| Compound | Symmetry | Case | Method | Remark | Electron affinity [eV] |
|---|---|---|---|---|---|
| BiSb<sub>3</sub>Te<sub>2</sub>Se<sub>4</sub> | - | sheet | DFT-PBEsol | doubtful | 5.00 |
| Ga<sub>3</sub>As<sub>2</sub>P(100) surface | #119 | 8.0 Å thick film | DFT (LDA) | - | 4.28 |
| SrHfO3 | Pnma | (100) surface, 11.5 Å film | DFT-PBEsol | - | 2.16 |
| Sc<sub>2</sub>BiSbSe<sub>2</sub>Te<sub>4</sub> | - | sheet | DFT-PBE | doubtful | 4.62 |